1. lanarkite-type dilead molybdate (001): DFT-r2SCAN E_surf 0.4 J/m2
2. PdMg₇Ca₂₄O₃₂ (111̄) (space group C2/m): DFT-r2SCAN E_surf 1.2 J/m2
3. NdLiCl₄ (112) (space group I4₁/a): r2SCAN+rVV10 E_surf 0.4 J/m2
4. CdPbBr₄ (010) (space group P2₁2₁2₁): r2SCAN+rVV10 E_surf 0.3 J/m2
5. copper metavanadate (100) (space group Pbam): r2SCAN+U+rVV10 E_surf 0.3 J/m2
6. Sn₇Pt₄Li (221) (space group P4̄3m): DFT-r2SCAN E_surf 0.7 J/m2
7. Mn2Co2Ni2SnGe (space group Pmmm), (100) surface: DFT-r2SCAN E_surf 1.7 J/m2
8. tungsten triboride (101̄0) (space group P3̄m1): DFT-r2SCAN E_surf 3.2 J/m2